{"compound": "reaction Ir(cod)(Cp)* → Ir(cod)* + (Cp)* on Ir(111) precovered with 5.6 CO per nm²", "system": "1.61 nm² cell, cod: 1,5-cyclooctadiene", "method": "optB88-vdW//rev-vdW-DF2", "remark": "the same calculation in rev-vdW-DF2 missed its lab check on clean surfaces' barriers; the path may rise further; any barrier to entering the layer is left out; only an estimate, as no saddle converged", "ETS relative to the gas-phase reactant [eV]": -0.70}
{"compound": "organosilicate glass (SiCOH) with 25% of its bridges as Si-CH2-Si (Si32C16O48H32 model)", "system": "reaction Si-O + H2S → Si-SH + H-O of one molecule with one Si-O bond, at one 1.63 Å bond picked as typical, with the attacked Si bonded to 4 O, and the leaving O to 2 Si at an angle of 144° to the bond", "method": "r2SCAN+rVV10", "remark": "this method missed its lab check on reaction energies; the glass is a bond-switching model", "reaction free energy ΔG (T = 25 °C, p = 1 bar for each gas) [eV]": 2.56, "reaction free energy ΔG (T = 400 °C, p = 1 bar for each gas) [eV]": 3.16, "reaction free energy ΔG (T = 900 °C, p = 1 bar for each gas) [eV]": 3.89}
{"compound": "clean Cu(111)", "system": "band of the antisymmetric Cu-O stretch of O bonded to three Cu (2 modes per cell) at the reacting site after the step MoO2Cl2 → MoOCl2* + O*, 0.9 nm² cell", "method": "r2SCAN+rVV10", "remark": "the product may have lower forms", "mean length of the bonds involved in the stretch [Å]": 1.872, "bond-parallel Cartesian force constant k∥ between the two bonded atoms [eV/Å²]": 9.3}
{"compound": "a-InGaO (In:Ga = 1:5)", "system": "In atom (bonded to 6 O at 2.11 to 2.43 Å), defect-free, quenched sample 6", "method": "HSE06 on r2SCAN geometries", "remark": "such values missed their lab check, which had only other elements; a learned potential made the glass", "C_Q (e²qQ/h) of ¹¹⁵In [MHz]": -163}
{"compound": "polar orthorhombic (Pca21) Hf0.25Zr0.75O2 with La on 6.25% of the cation sites and compensating vacancies on 1.56% of the O sites", "system": "stress-free, one quasi-random Zr23Hf7La2O63 cell, single domain, axis 1 the long one and 3 along the polarization as counted from fluorite", "method": "DFT (PBEsol)", "remark": "not checked against measurements", "piezoelectric strain constant d33 [pm/V]": -2.7, "piezoelectric strain constant d31 [pm/V]": -2.3, "piezoelectric strain constant d32 [pm/V]": -3.2, "piezoelectric strain constant d15 [pm/V]": -3.9, "piezoelectric strain constant d24 [pm/V]": 8.6, "substrate-clamped piezoelectric response d33,f along c [pm/V]": -4.56}
{"compound": "hydroxylated (-111) surface of monoclinic HfO2 with 2.3 terminal and 2.3 bridging OH groups per nm²", "system": "Br atom (bonded to Br; accepting an H bond from O) of intact adsorbed Br2, coverage 0.76 per nm²", "method": "PBEsol ΔSCF on r2SCAN+rVV10 geometries", "remark": "not checked against measurements", "Br 3d5/2 core-level shift (CLS) from Br bonded to Br in the free Br2 molecule [eV]": -2.99}
{"compound": "clean Mo(110)", "system": "band of the bend of CH bonded to two C and Ru (mixed with the C-C stretch of CH bonded to two C and Ru; the 4th highest in wavenumber of 6 such; 2 modes per cell) at the reacting site after the step RuCp2 → Ru(C5H5)* + C5H5*, 1.1 nm² cell", "method": "r2SCAN+rVV10", "remark": "such values missed their lab check in r2SCAN+rVV10; the product may have lower forms", "intensity-weighted average harmonic wavenumber [cm⁻¹]": 1019, "harmonic frequency with H replaced by D [cm⁻¹]": 778}
{"compound": "the reaction Ti(N(CH3)2)4* → Ti(N(CH3)2)3* + N(CH3)2* on Si/Ti-terminated C54-TiSi2(131) (axes a < b < c)", "method": "rev-vdW-DF2", "remark": "this method puts whole depositions too far uphill", "reaction energy for separately adsorbed reactants and products [eV]": -1.56}
{"compound": "Ge(111) terminated with one H per outermost Ge atom", "system": "etch step (*Ge)2GeBr2 + Br(g) → (*Ge)GeBr3 + *Ge• (Br• breaking the Ge-Ge back bond; once the site has reacted with 1 HBr), 1.25 nm² cell", "method": "r2SCAN+rVV10", "remark": "not checked against measurements; its electronic state is in doubt; without the halogen atom's spin-orbit coupling", "E(product) − E(separated reactants) [eV]": -1.26}
{"compound": "Ni on the Al site at the CSL interface between Al-terminated θ-CuAl2(001) and O-terminated α-quartz SiO2(0001)", "system": "one solute atom per 1.08 nm², matched at 3:5 surface cells, rotated by 15°, SiO2 strained by 3.5% and -0.4%", "method": "DFT (r2SCAN)", "remark": "this method missed its lab check; an idealized interface, with no sites tried inside the SiO2; the partner has distorted; may depend strongly on the coverage; the conductor would break within itself first; the fracture surfaces are metastable; the bare oxygen-rich face may have a lower form", "effect of solute on work of separation, per solute atom, Rice-Wang (positive = cohesion-enhancing, negative = embrittling), CuAl2-side fracture surface carrying the solute [eV]": 0.56, "W_sep(segregated) − W_sep(clean) per unit area, solute on the CuAl2 fracture surface [J m⁻²]": 0.08}
{"compound": "tungsten (110) (clean starting surface, added fluorine coverage 7.1 nm⁻²)", "system": "recoil ejection of W from the surface, kick along the outward normal to the W atom, which has 10 W-W and 2 W-F bonds to the surface and lies 1.55 Å below the highest atom, 0.85 nm² cell at 0 K, one trajectory after a recoil of 11.98 eV, the departing fragment being the kicked atoms with any ligands that hung on them, less any that have broken away", "method": "r2SCAN molecular dynamics", "rise of the leaving fragment at t = 169.57 fs [Å]": 3.51, "rise of the leaving fragment at t = 231.68 fs [Å]": 4.01, "rise of the leaving fragment at t = 316.67 fs [Å]": 4.50}
{"compound": "gaseous CH3", "system": "name: methyl radical", "method": "binary-encounter-Bethe (BEB) theory on G0W0 levels//ωB97X-D3(BJ)", "remark": "not checked against measurements", "ionization rate constant Kiz for Maxwellian electrons at Te = 2 eV [m³/s]": 7.9e-17, "ionization rate constant Kiz for Maxwellian electrons at Te = 3 eV [m³/s]": 6.2e-16, "ionization rate constant Kiz for Maxwellian electrons at Te = 5 eV [m³/s]": 4.1e-15, "ionization rate constant Kiz for Maxwellian electrons at Te = 10 eV [m³/s]": 2.2e-14}
{"compound": "splitting of CHCHC* into CHC* and CH* on the Ni2Al3(10-11) surface with aluminum as the outermost layer", "method": "rev-vdW-DF2", "remark": "a much lower path may exist", "r‡(C–C), breaking bond [Å]": 1.93, "magnitude of the TS imaginary frequency with the slab atoms held fixed [cm⁻¹]": 274, "Bader charge on the adsorbate in the transition state (net) [e]": -4.10, "change in forward activation energy on including zero-point energy [eV]": -0.10}
{"compound": "hydroxylated α-Al2O3(0001), with 15.3 bridging OH per nm²", "system": "surface O atom (bonded to H and 2 Al, and to Fe of the adsorbate; donating 2 H bonds to O; 0.1 Å above the adsorbate-free surface's top heavy atom) beside the adsorbed product of the step Fe(CO)5 → Fe(CO)4* + CO, coverage 0.73 per nm²", "method": "r2SCAN on r2SCAN+rVV10 geometries", "remark": "the product may have lower forms; less sure, as electrons probably drifted into a level that the hole pulls down", "Bader charge of O with the core hole (hole charge included) [e]": -0.92}
{"compound": "a free-standing (001) film of 6 cation layers cut from monoclinic (P21/c) HfO2", "system": "2×1 cell, bare, doped with 1 Y for Hf and 1 interstitial H per 53 Å² cell, dopants in the second cation layer", "method": "r2SCAN on r2SCAN+rVV10 geometries", "remark": "not checked against measurements; includes a move of the H to the surface", "ΔE_sol for host + bixbyite Y2O3 + H2O → doped host + monoclinic HfO2 [eV per Y]": -0.778, "change in vacuum-level offset upon doping (face nearer the dopants minus far face) [eV]": -1.02}
{"compound": "Ga-N cleavage by H3PO4(aq) in a model of GaN in alkali (cluster: [Ga(OH)3-NH2]⁻)", "system": "3 further explicit waters, etchant at 1 mol/L, a path on which the metal first binds the new group", "method": "LC-ωPBE-D3(BJ)/SMD//B3LYP-D4", "remark": "this method missed its lab check; the metal has fewer neighbors than in many solids, so may react far more easily than its film; the metal may hold too few waters; ωB97M-V's barriers on metals are below measured ones", "Δ‡G at 25 °C (greatest increase from the reactants or any preceding local minimum) [kJ mol⁻¹]": 34.3, "decadic logarithm of the Eyring–Polanyi rate per bond in s⁻¹ at 25 °C with etchant at 1 mol dm⁻³": 6.8}
{"compound": "bare wurtzite ZnO(10-10) surface", "system": "surface Zn atom (bonded to 3 O, and to O of the adsorbate; 0.1 Å above the adsorbate-free surface's top heavy atom) beside intact adsorbed HCOOH, coverage 0.75 per nm²", "method": "r2SCAN+rVV10", "remark": "at best metastable, as a reacted form is lower", "shortest Zn-O bond distance [Å]": 1.89, "longest Zn–O bond length [Å]": 2.04, "Zn–O(ads) bond length [Å]": 1.97}
{"compound": "bare Al(111)", "system": "F atom (bonded to C; one of 6 alike) of intact adsorbed hexafluoroacetylacetone (enol), coverage 0.91 per nm²", "method": "r2SCAN ΔSCF on r2SCAN+rVV10 geometries", "remark": "not checked against measurements", "initial-state part of the F 1s shift (relative to F bonded to C in gaseous Hhfac, a mean over 6 such atoms, after adding the adsorbate-free surface's work function) [eV]": -0.67}
{"compound": "the reaction 5 Mo((CH3)3CN)2(N(CH3)2)2(g) + 3 SiHCl3(g) → Mo5Si3(s) + 15/2 CH3C(CH2)CH3(g) + 10 CH3NCH2(g) + 10 HCN(g) + 12 H2(g) + 9 HCl(g)", "method": "rev-vdW-DF2", "remark": "this method missed its lab check, putting depositions too far uphill", "E_elec(products) − E_elec(reactants) [eV]": 38.88, "free energy of reaction, ΔGr, at 200 °C and a partial pressure of 1 bar for each gas [eV]": 5.35, "free energy of reaction, ΔGr, at 300 °C and a partial pressure of 1 bar for each gas [eV]": -0.56, "free energy of reaction, ΔGr, at 400 °C and a partial pressure of 1 bar for each gas [eV]": -6.49}
{"compound": "free-standing (010) slab of polar orthorhombic (Pca21) ZrO2 with 6 cation layers", "system": "polar axis c, with 2 NH3 taken up on each face per 27 Å² cell", "method": "HSE06 on r2SCAN+rVV10 geometries", "remark": "not checked against measurements; the bare film is only metastable; sensitive to the arrangement of H", "ΔIP vs. bare film (bulk VBM reference, mean of both surfaces) [eV]": -3.19}
{"compound": "TiC (titanium carbide)", "space_group": "Fm-3m", "system": "Ca diffusion via vacancies, on Ti's site, paired with a vacancy of Ti", "method": "RPBE on r2SCAN geometries", "remark": "not checked against measurements; an upper bound; a lower path may be missing; activation energies built on it missed their lab check", "migration barrier in all three dimensions [eV]": 4.19, "highest transition-state energy among the impurity hops, referenced to the ground-state impurity–vacancy complex [eV]": 4.14}
{"compound": "4H-SiC(000-1), with one H on each top C atom, after adsorbing 2.0 HCl per nm²", "system": "removal of one surface atom as SiCl(g), 0.98 nm² cell", "method": "rev-vdW-DF2//r2SCAN+rVV10", "remark": "not checked against measurements; a rebuilt layer, which a real surface needn't reach; an upper bound; on the hexagonally stacked one of this polytype's two terraces", "removal energy of the most easily removed site found, with surface species providing any ligands [eV]": 8.73}
{"compound": "Ta2O5 (amorphous) contacted on both sides by TiN(001)", "system": "Ta atom (bonded to 7 O at 1.84 to 2.75 Å; 4.8 Å into the amorphous Ta2O5 from the electrode's outer plane) in a stack", "method": "DFT (r2SCAN)", "remark": "one small model of the interface", "Bader charge on Ta in the ground state [e]": 2.97}
{"compound": "bare (10-10) facet of GaN", "system": "etch step *GaCl + Cl2(g) → *GaCl-Cl + Cl (on 1 N), where Cl is shared with Ga (Cl2 splitting its Cl-Cl bond; once the site has reacted with 1 Cl2), 0.99 nm² cell", "method": "r2SCAN+rVV10", "zero-point energy correction to the pre-reaction adsorption energy [eV]": 0.02}